Calculated properties

| compound | case | functional | result |
|---|---|---|---|
| gaseous InH2(hmds) | name: (bis(trimethylsilyl)amido)dihydridoindium | ωB97X-D3(BJ) | In–H distance (center to ligand) 1.718 angstrom; d(In–N) 2.045 angstrom; H–In–H angle 126 deg; ∠H–In–N 117 deg |
| gaseous InH2(NHMe)⁺ | doublet, cation of: dihydrido(methylamido)indium | ωB97X-D3(BJ) | In–H distance (center to ligand) 1.674 angstrom; d(In–N) 2.270 angstrom; H–In–H angle 156 deg; smallest hydrogen–indium–nitrogen angle 101 deg; widest H–In–N angle 104 deg |
| gaseous InH2(iPr)⁺ | doublet, cation of: dihydrido(isopropyl)indium | ωB97X-D3(BJ) | In–H distance (center to ligand) 1.674 angstrom; In–C distance (center to ligand) 2.461 angstrom; smallest carbon–indium–hydrogen angle 100 deg; widest C–In–H angle 101 deg; H–In–H angle 159 deg |
| gaseous InH(NH3) | name: amminehydridoindium | ωB97X-D3(BJ) | In–H distance (center to ligand) 1.859 angstrom; d(In–N) 2.638 angstrom; ∠H–In–N 78 deg |
| gaseous InH3(NCMe) | NCMe: acetonitrile | PBE0-D3(BJ) | In-H bond distance, center to ligand 1.733 angstrom; In-N bond distance, center to ligand 2.409 angstrom; intrinsic atomic orbital charge on the central In 0.42 e; QTAIM charge on the central In 1.15 e |
| gaseous InH2Br | - | PBE0-D3(BJ) | In-H bond distance, center to ligand 1.707 angstrom; In-Br bond distance, center to ligand 2.481 angstrom; intrinsic atomic orbital charge on the central In 0.69 e; QTAIM charge on the central In 1.21 e |
| gaseous InH2(SMe)⁻ | doublet, anion of: dihydrido(methanethiolato)indium | ωB97X-D3(BJ) | In–H distance (center to ligand) 1.779 angstrom; d(In–S) 2.501 angstrom; H–In–H angle 114 deg; smallest hydrogen–indium–sulfur angle 104 deg; widest H–In–S angle 106 deg |
| exchange reaction InCl$_3$(g) + SiH$_2$Cl$_2$(g) → InHCl$_2$(g) + SiHCl$_3$(g) | - | ωB97X-D3(BJ) | r(In–H) for the bond formed in the first product 1.69 angstrom; Mayer's bond order for the new indium-hydrogen bond in the first-listed product 0.95; Hirshfeld atomic charge of indium in product 1 0.62 e; d(Si–Cl) of the new bond in the second product 2.03 angstrom; Mayer bond order of the new Si-Cl bond in the second product 1.22; q$_{Hirshfeld}$(Si) in product 2 0.35 e |